| Formula | Space group | Method | Cell volume per atom [Å³/atom] |
|---|---|---|---|
| rhombohedral Mn2NH | R-3m | PBE | 7.6 |
| orthorhombic Ga3Al3N4As2 | Amm2 | PET-OMAD-S (machine-learned potential) | 14.8 |
| CuRuSeTe | R3m | PET-OMat-S (machine-learned potential) | 19.0 |
| orthorhombic NbZr2HfO8 | Pmm2 | PBEsol | 10.8 |